{"compound": "Ga substituting for Ge in plane 2 (site 3, 2 Ge and 2 Si neighbors) at the a-Ti0.33(Si,Ge)0.67/Si0.5Ge0.5 interface, sample 2", "method": "r²SCAN", "dopant-induced volume change [Å^3]": -3.62, "energy change remaining after removal of the dopant [eV]": -0.0014, "abs(ΔV) remaining after removal of the dopant [Å^3]": 0.16}
{"compound": "antimony diffusing across site 5 along the 132° Si³⁺-O-Si⁴⁺ bridge at the SiO2/Si(110) interface (model C)", "method": "HSE", "energy change ΔE of the diffusion jump [eV]": 0.140}
{"compound": "Σ5(210) Cu GB with O_Cu at the loose site and a vacancy V_Cu at the tight site", "method": "r²SCAN", "grain boundary excess volume [Å]": 0.753, "grain boundary specific resistivity [fΩ m²]": 1.251}
{"compound": "tin impurity in a cavity of the amorphous Ti0.50Si0.50 overlayer at its contact with the silicon substrate (site 2, neighbouring 3 Ti and 6 Si, sample 1)", "method": "HSE06+SOC", "impurity segregation energy from the bulk [eV]": 1.27, "ΔΦ_Bn [eV]": 0.063}
{"compound": "a Σ13(320) grain boundary in Mo", "method": "PET-MAD (a learned potential)", "grain boundary energy [J/m²]": 1.683, "grain boundary excess volume [Å]": 0.151}
{"compound": "P substituting for Ge in plane 3 (site 3, 3 Ge and 1 Si neighbors) at the a-Ti0.33(Si,Ge)0.67/Si0.5Ge0.5 interface, sample 3", "method": "HSE06+SOC", "impurity segregation energy from the bulk [eV]": -0.4, "ΔΦ_Bn [eV]": -0.840}
{"compound": "atomic oxygen on a -2% strained Al(111) surface", "method": "HSE06 (VASP, free layers: 2, k points: 12, layers: 4)", "O adsorption energy at 1/4 ML coverage [eV]": -4.34, "work-function change Δφ at 1/4 monolayer [eV]": -0.12}
{"compound": "Ru (10-15) GB co-doped with S (interstitial position 3) and O (large-volume substitutional position)", "method": "r²SCAN", "average segregation energy per defect [eV]": -1.54, "grain boundary energy [J/m²]": 0.42, "grain boundary excess volume [Å]": 0.925, "grain boundary specific resistivity [fΩ m²]": 0.849}
{"compound": "sample 4 of the contact of amorphous Ni0.50Si0.50 on silicon with Si replaced by S at plane 3, site 2 (4 Si neighbours)", "method": "HSE06+SOC", "impurity segregation energy from the bulk [eV]": -1.69, "ΔΦ_Bn [eV]": -1.015}
{"compound": "Σ11(113) GB in copper with a monovacancy at the compressed site in a 2-fold simulation cell", "method": "r2SCAN (our DFT code, on a learned potential's structure, transmission mesh ang: 130)", "grain boundary specific resistivity [fΩ m²]": 0.215}
{"compound": "Ge hopping along Si³⁺-O-Si⁴⁺ at a Si(001)/SiO2 interface, model A (across 1: Si-O-Si 118°)", "method": "r2SCAN (VASP, relaxed, force limit: 0.015, spin orbit: False)", "diffusion barrier [eV]": 0.44}
{"compound": "(11-23) grain boundary in Ru with interstitial P at site 2", "method": "r²SCAN", "average segregation energy per defect [eV]": -2.00, "grain boundary excess volume [Å]": 0.641}
{"compound": "Al for Ge in plane 4 (site 3, with 2 Ge and 2 Si as neighbours) at a contact of amorphous Ti0.50(Si,Ge)0.50 on Si0.5Ge0.5, sample 1", "method": "r2SCAN (VASP, unrelaxed, k points: 2)", "impurity segregation energy from the bulk [eV]": -0.2, "ΔΦ_Bn [eV]": 0.851}
{"compound": "oxygen on Mo_ML/W(110) exposed to 150 L O2 at 400 K", "method": "kinetic Monte Carlo on r2SCAN (VASP)", "surface coverage of O atoms [ML]": 0.85}
{"compound": "As_Si in the film at the a-Ti0.50Si0.50/Si interface (wide sample 5, site 11, coordination: 4 Ti, 3 Si)", "method": "a tunnelling model on HSE06+SOC", "log₁₀[ρ_c/(Ω cm²)]": -8.96}
{"compound": "BCl insertion into H3Si-SiH2Cl", "method": "MP2 (Psi4)", "E(TS) − E(separated reactants) for insertion [kJ/mol]": 13.40, "reaction energy ΔE [kJ/mol]": -234.48, "ΔE_ST of the inserting species [kJ/mol]": 217.95}